Relaxed structures from a DFT study of N2H4 adsorbed on bare Ta(110)

They can include metastable forms and reference structures, such as a clean host or a free molecule. Learned potentials proposed many of the starting structures, and made any amorphous part.

A slab (H4N2Ta64), relaxed in r2SCAN+rVV10 with the first 32 atoms held:
70
Lattice="11.4097 0 0 -3.8032 10.7572 0 0 0 24" pbc="T T F"
Ta 0.951 1.345 5
Ta 3.803 1.345 5
Ta 6.656 1.345 5
Ta 9.508 1.345 5
Ta 0 4.034 5
Ta 2.852 4.034 5
Ta 5.705 4.034 5
Ta 8.557 4.034 5
Ta -0.951 6.723 5
Ta 1.902 6.723 5
Ta 4.754 6.723 5
Ta 7.606 6.723 5
Ta -1.902 9.412 5
Ta 0.951 9.412 5
Ta 3.803 9.412 5
Ta 6.656 9.412 5
Ta 0 0 7.329
Ta 2.852 0 7.329
Ta 5.705 0 7.329
Ta 8.557 0 7.329
Ta -0.951 2.689 7.329
Ta 1.902 2.689 7.329
Ta 4.754 2.689 7.329
Ta 7.606 2.689 7.329
Ta -1.902 5.379 7.329
Ta 0.951 5.379 7.329
Ta 3.803 5.379 7.329
Ta 6.656 5.379 7.329
Ta -2.852 8.068 7.329
Ta 0 8.068 7.329
Ta 2.852 8.068 7.329
Ta 5.705 8.068 7.329
Ta 0.954 1.344 9.642
Ta 9.505 1.345 9.642
Ta -0.005 4.029 9.632
Ta 2.861 4.03 9.649
Ta 5.698 4.036 9.647
Ta 8.549 4.031 9.646
Ta -0.945 6.721 9.647
Ta 7.6 6.726 9.647
Ta -1.894 9.415 9.646
Ta 0.957 9.411 9.648
Ta 3.794 9.416 9.65
Ta 6.66 9.418 9.633
Ta 3.805 1.34 9.651
Ta 6.654 1.349 9.651
Ta 1.908 6.731 9.668
Ta 4.747 6.716 9.668
Ta 0.891 5.382 11.828
Ta 5.764 8.064 11.829
Ta -0.001 0.002 11.887
Ta 2.829 0.007 11.893
Ta -0.951 2.688 11.887
Ta 1.917 2.693 11.881
Ta 4.75 2.7 11.893
Ta 7.629 2.682 11.893
Ta 6.649 5.365 11.885
Ta 9.502 5.371 11.887
Ta -2.847 8.075 11.887
Ta 0.007 8.082 11.885
Ta 1.905 10.746 11.893
Ta 4.738 10.753 11.881
Ta 3.811 5.321 12.032
Ta 2.843 8.124 12.031
N 3.337 5.992 14.219
N 3.32 7.455 14.219
H 2.385 5.682 14.413
H 4.272 7.765 14.414
H 3.947 5.631 14.954
H 2.709 7.816 14.953

A slab (H4N2Ta64), relaxed in r2SCAN+rVV10 with the first 32 atoms held:
70
Lattice="11.4097 0 0 -3.8032 10.7572 0 0 0 24" pbc="T T F"
Ta 0.951 1.345 5
Ta 3.803 1.345 5
Ta 6.656 1.345 5
Ta 9.508 1.345 5
Ta 0 4.034 5
Ta 2.852 4.034 5
Ta 5.705 4.034 5
Ta 8.557 4.034 5
Ta -0.951 6.723 5
Ta 1.902 6.723 5
Ta 4.754 6.723 5
Ta 7.606 6.723 5
Ta -1.902 9.412 5
Ta 0.951 9.412 5
Ta 3.803 9.412 5
Ta 6.656 9.412 5
Ta 0 0 7.329
Ta 2.852 0 7.329
Ta 5.705 0 7.329
Ta 8.557 0 7.329
Ta -0.951 2.689 7.329
Ta 1.902 2.689 7.329
Ta 4.754 2.689 7.329
Ta 7.606 2.689 7.329
Ta -1.902 5.379 7.329
Ta 0.951 5.379 7.329
Ta 3.803 5.379 7.329
Ta 6.656 5.379 7.329
Ta -2.852 8.068 7.329
Ta 0 8.068 7.329
Ta 2.852 8.068 7.329
Ta 5.705 8.068 7.329
Ta 0.947 1.341 9.641
Ta 6.656 1.345 9.648
Ta 9.508 1.346 9.643
Ta 2.846 4.039 9.65
Ta 8.556 4.031 9.645
Ta 4.756 6.726 9.643
Ta 0.954 9.416 9.642
Ta 3.802 9.412 9.64
Ta 6.655 9.413 9.648
Ta 3.797 1.351 9.653
Ta 0.002 4.037 9.665
Ta 5.697 4.037 9.654
Ta -0.945 6.718 9.651
Ta 1.9 6.723 9.66
Ta 7.614 6.72 9.655
Ta -1.897 9.405 9.654
Ta 5.706 0.003 11.894
Ta 8.556 -0.001 11.88
Ta 11.407 0.001 11.893
Ta -0.946 2.702 11.866
Ta 1.901 2.681 11.861
Ta 4.77 2.677 11.894
Ta 7.606 2.686 11.894
Ta -1.902 5.376 11.875
Ta 3.809 5.378 11.871
Ta 6.649 5.379 11.893
Ta 0.004 8.067 11.867
Ta 2.843 8.065 11.859
Ta 5.701 8.069 11.895
Ta 8.537 8.082 11.894
Ta -0.952 10.753 11.891
Ta 0.951 5.377 12.157
N 0.988 5.348 14.43
H 2.707 6.309 14.728
H 0.566 4.489 14.778
H 2.838 4.703 14.783
H 0.398 6.094 14.795
N 2.271 5.477 15.136

A slab (H4N2Ta64), relaxed in rev-vdW-DF2 with the first 32 atoms held:
70
Lattice="11.4314 0 0 -3.8105 10.7776 0 0 0 24.0456" pbc="T T F"
Ta 0.953 1.348 5.009
Ta 3.81 1.348 5.009
Ta 6.669 1.348 5.009
Ta 9.526 1.348 5.009
Ta 0 4.042 5.009
Ta 2.857 4.042 5.009
Ta 5.716 4.042 5.009
Ta 8.573 4.042 5.009
Ta -0.953 6.736 5.009
Ta 1.906 6.736 5.009
Ta 4.763 6.736 5.009
Ta 7.621 6.736 5.009
Ta -1.906 9.43 5.009
Ta 0.953 9.43 5.009
Ta 3.81 9.43 5.009
Ta 6.669 9.43 5.009
Ta 0 0 7.343
Ta 2.857 0 7.343
Ta 5.716 0 7.343
Ta 8.573 0 7.343
Ta -0.953 2.694 7.343
Ta 1.906 2.694 7.343
Ta 4.763 2.694 7.343
Ta 7.621 2.694 7.343
Ta -1.906 5.389 7.343
Ta 0.953 5.389 7.343
Ta 3.81 5.389 7.343
Ta 6.669 5.389 7.343
Ta -2.857 8.083 7.343
Ta 0 8.083 7.343
Ta 2.857 8.083 7.343
Ta 5.716 8.083 7.343
Ta 0.956 1.346 9.662
Ta 3.813 1.343 9.67
Ta 9.523 1.349 9.662
Ta 6.666 1.351 9.67
Ta -0.005 4.037 9.652
Ta 2.869 4.039 9.669
Ta 5.709 4.045 9.667
Ta 8.566 4.039 9.665
Ta -0.947 6.734 9.665
Ta 1.912 6.744 9.685
Ta 4.756 6.728 9.685
Ta 7.615 6.738 9.665
Ta -1.897 9.433 9.665
Ta 0.96 9.427 9.667
Ta 3.799 9.433 9.669
Ta 6.673 9.434 9.652
Ta 0.002 0 11.904
Ta 2.837 0.008 11.91
Ta 1.918 2.7 11.898
Ta 4.758 2.706 11.91
Ta 7.641 2.687 11.91
Ta 10.477 2.694 11.903
Ta 0.897 5.393 11.851
Ta 6.66 5.382 11.908
Ta 9.521 5.381 11.902
Ta -2.853 8.09 11.903
Ta 0.008 8.09 11.908
Ta 5.771 8.079 11.851
Ta 1.91 10.766 11.91
Ta 4.75 10.773 11.898
Ta 3.83 5.335 12.04
Ta 2.837 8.136 12.04
N 3.328 6.001 14.233
N 3.343 7.471 14.233
H 2.352 5.714 14.404
H 4.318 7.759 14.404
H 3.919 5.621 14.988
H 2.752 7.852 14.988

A slab (H4N2Ta64), relaxed in vdW-DF2 with the first 32 atoms held:
70
Lattice="11.7143 0 0 -3.9048 11.0444 0 0 0 24.6408" pbc="T T F"
Ta 0.976 1.381 5.133
Ta 3.905 1.381 5.133
Ta 6.834 1.381 5.133
Ta 9.762 1.381 5.133
Ta 0 4.142 5.133
Ta 2.928 4.142 5.133
Ta 5.857 4.142 5.133
Ta 8.786 4.142 5.133
Ta -0.976 6.902 5.133
Ta 1.953 6.902 5.133
Ta 4.881 6.902 5.133
Ta 7.809 6.902 5.133
Ta -1.953 9.663 5.133
Ta 0.976 9.663 5.133
Ta 3.905 9.663 5.133
Ta 6.834 9.663 5.133
Ta 0 0 7.525
Ta 2.928 0 7.525
Ta 5.857 0 7.525
Ta 8.786 0 7.525
Ta -0.976 2.761 7.525
Ta 1.953 2.761 7.525
Ta 4.881 2.761 7.525
Ta 7.809 2.761 7.525
Ta -1.953 5.523 7.525
Ta 0.976 5.523 7.525
Ta 3.905 5.523 7.525
Ta 6.834 5.523 7.525
Ta -2.928 8.283 7.525
Ta 0 8.283 7.525
Ta 2.928 8.283 7.525
Ta 5.857 8.283 7.525
Ta 0.98 1.379 9.9
Ta 3.906 1.378 9.907
Ta 6.832 1.383 9.907
Ta 9.758 1.382 9.9
Ta -0.006 4.137 9.889
Ta 2.94 4.14 9.907
Ta 5.849 4.145 9.904
Ta 8.778 4.139 9.9
Ta -0.97 6.9 9.903
Ta 1.958 6.913 9.927
Ta 4.874 6.892 9.928
Ta 7.803 6.906 9.903
Ta -1.945 9.666 9.901
Ta 0.984 9.661 9.904
Ta 3.892 9.665 9.908
Ta 6.839 9.668 9.89
Ta 0.904 5.524 12.139
Ta 5.928 8.281 12.139
Ta 0.002 -0.001 12.193
Ta 2.902 0.008 12.195
Ta 1.97 2.766 12.186
Ta 4.877 2.774 12.201
Ta 7.835 2.753 12.195
Ta 10.736 2.762 12.193
Ta 6.821 5.514 12.195
Ta 9.752 5.511 12.192
Ta -2.919 8.294 12.192
Ta 0.012 8.291 12.195
Ta 1.955 11.031 12.201
Ta 4.863 11.04 12.186
Ta 3.934 5.448 12.325
Ta 2.898 8.356 12.325
N 3.427 6.148 14.597
N 3.408 7.658 14.597
H 2.469 5.852 14.804
H 4.365 7.955 14.805
H 4.031 5.801 15.349
H 2.802 8.005 15.348

A slab (H4N2Ta64), relaxed in RPBE with the first 32 atoms held:
70
Lattice="11.5683 0 0 -3.8561 10.9067 0 0 0 24.3336" pbc="T T F"
Ta 0.964 1.364 5.069
Ta 3.856 1.364 5.069
Ta 6.748 1.364 5.069
Ta 9.64 1.364 5.069
Ta 0 4.09 5.069
Ta 2.892 4.09 5.069
Ta 5.784 4.09 5.069
Ta 8.676 4.09 5.069
Ta -0.964 6.816 5.069
Ta 1.928 6.816 5.069
Ta 4.82 6.816 5.069
Ta 7.712 6.816 5.069
Ta -1.928 9.543 5.069
Ta 0.964 9.543 5.069
Ta 3.856 9.543 5.069
Ta 6.748 9.543 5.069
Ta 0 0 7.431
Ta 2.892 0 7.431
Ta 5.784 0 7.431
Ta 8.676 0 7.431
Ta -0.964 2.726 7.431
Ta 1.928 2.726 7.431
Ta 4.82 2.726 7.431
Ta 7.712 2.726 7.431
Ta -1.928 5.454 7.431
Ta 0.964 5.454 7.431
Ta 3.856 5.454 7.431
Ta 6.748 5.454 7.431
Ta -2.892 8.18 7.431
Ta 0 8.18 7.431
Ta 2.892 8.18 7.431
Ta 5.784 8.18 7.431
Ta 0.968 1.362 9.777
Ta 3.857 1.361 9.786
Ta 6.746 1.365 9.786
Ta 9.637 1.365 9.777
Ta -0.006 4.084 9.765
Ta 2.901 4.089 9.786
Ta 5.776 4.093 9.782
Ta 8.668 4.087 9.779
Ta -0.958 6.814 9.781
Ta 1.934 6.825 9.803
Ta 4.813 6.808 9.804
Ta 7.706 6.82 9.781
Ta -1.92 9.546 9.78
Ta 0.972 9.54 9.783
Ta 3.846 9.545 9.787
Ta 6.753 9.549 9.765
Ta 0.001 -0.001 12.038
Ta 2.869 0.007 12.042
Ta -0.965 2.728 12.037
Ta 1.943 2.731 12.035
Ta 4.813 2.742 12.045
Ta 7.734 2.72 12.042
Ta 6.738 5.444 12.037
Ta 9.631 5.444 12.038
Ta 0.903 5.452 11.982
Ta -2.884 8.189 12.038
Ta 0.01 8.189 12.037
Ta 5.844 8.181 11.983
Ta 1.935 10.891 12.045
Ta 4.805 10.903 12.034
Ta 3.868 5.398 12.187
Ta 2.879 8.233 12.187
N 3.389 6.078 14.437
N 3.36 7.555 14.437
H 2.43 5.763 14.62
H 4.319 7.871 14.622
H 3.991 5.722 15.191
H 2.757 7.912 15.19
